DFT results

orthorhombic LuWN$_{3}$ (No. 40) by r2SCAN meta-GGA -> density 9.385 g/cm^3, average nearest-neighbour interatomic distance 1.931 Å, cell parameter a 3.685 Å, unit-cell edge length b 14.54 Å, lattice parameter c 5.295 Å, mean bond length between the Lu site and its 6 nearest neighbours 2.358 Å
HfPtS4 (P-3m1), -1% biaxial strain in the (0001) plane by SevenNet-0+D3(BJ) (machine-learned potential) -> lowest optical phonon frequency at Γ (imaginary shown as negative) 25.53 cm^-1
triclinic BaLaZnNbO$_{6}$ (No. 1) by r2SCAN meta-GGA (remark: doubtful) -> electron effective mass m* 2.17 m₀
monoclinic AcLaLi4KCsAs4 (#8) by HSE06 hybrid DFT (remark: doubtful: it includes the strain energy of another functional's geometry) -> energy of mixing ΔE$_{mix}$ (reference states: K$_{2}$Li$_{4}$LaAcAs$_{4}$ and Cs$_{2}$Li$_{4}$LaAcAs$_{4}$, both in space group C2/m) 8.544 meV per atom
tetragonal VAu$_{3}$ (No. 123) by DFT (PBEsol) (remark: not the ground state; doubtful) -> average volume per atom 16.0 Å^3/atom
W2RuPt (Cmmm) by optB88-vdW -> E$_{f}$ -0.11 eV per atom
tetragonal Si$_{5}$C (No. 119) by DFT (PBEsol) -> E$_{f}$ 0.23 eV per atom
Mn5Si (Cmmm) by PET-OMat-S (machine-learned potential) (remark: without LO-TO splitting) -> highest-frequency Γ mode without LO–TO splitting 368 cm^-1